DFT results

We ran r2SCAN on InGaAs2 (P3m1) (remark: doubtful: the gap is so narrow that the bands may be crossed or inverted) and found that its calculated minimum direct energy gap is 0.093 eV. As measured, Ga0.5In0.5As (alloy, F-43m) has a band gap of 0.75 eV.

We ran LDA+U on LaNaOS (P4/nmm) and found that its calculated minimum direct energy gap is 2.929 eV.

We ran HSE06@PBE on matlockite-type SrFCl (-2.4% equibiaxial strain in (001)) and found that its calculated minimum direct energy gap is 7.257 eV.

We ran PBE0 on Zr2TiGeO8 (Cm) (+3% equibiaxial strain in (100)) and found that its calculated minimum direct energy gap is 5.757 eV.

When B3NPAs (Cm) (pressure: 10 GPa) is calculated with GFN1-xTB (tight binding), the calculated minimum direct energy gap is 0.637 eV.

When Pb5CdTe6 (C2/m) (+2% uniaxial strain along [100], other dimensions held) is calculated with HSE06@PBE, the calculated minimum direct energy gap is 1.346 eV.

When SiGe5N8 (Pm) is calculated with HSEsol, the calculated minimum direct energy gap is 4.065 eV.

We ran HSE06@PBE on Ga4Cl7 (R-3m) and found that its calculated minimum direct energy gap is 4.076 eV.

We ran LDA on Na2WO4 (Fd-3m) (ε_[111] = -1.5%, uniaxial) and found that its calculated minimum direct energy gap is 4.922 eV.

We ran rev-vdW-DF2 on GaAlAsSb (P3m1) (-2% equibiaxial strain in (0001)) and found that its calculated minimum direct energy gap is 0.522 eV.

We ran LDA on Tl4Ga4S3Se5 (P3m1) (-2% equibiaxial strain in (0001)) and found that its calculated minimum direct energy gap is 0.196 eV.

When fluorite-type SnO2 (Fm-3m) is calculated with PBE, the calculated minimum direct energy gap is 1.614 eV. In the lab, SnO2 (P42/mnm) shows a band gap of 3.5 eV (approximate).

When BaCaTi2O6 (P4/mmm) is calculated with optB88-vdW, the calculated minimum direct energy gap is 2.101 eV.

When HfSi2O6 (C222) (sheared by +5.4% between the [100] and [010] axes) is calculated with HSE06@PBE, the calculated minimum direct energy gap is 6.973 eV.

When TiSiO4 (C2) (+1% equibiaxial strain in (001)) is calculated with MS2, the calculated minimum direct energy gap is 4.255 eV.

We ran HSE06@PBE on In3Al3AsSb5 (Pmm2) and found that its calculated minimum direct energy gap is 0.930 eV.